Computed values

AlGaBN$_3$ (space group Cc) by DFT-r2SCAN => cell volume per atom 10.3 Å³/atom
layered CrLiO$_2$ by r2SCAN+U => bulk modulus 138 GPa [experimental value: bulk modulus 161 GPa]